In experiments on Ca2Sb2O7 (Imma), the band gap is 3.6 eV (powder). Calculations on pyrochlore calcium pyroantimonate with DFT-HSE06 yield a computed band gap of 1.44 eV. With r2SCAN+rVV10, we obtain for NbAsS$_5$ (R3m) a computed band gap of 0.00 eV.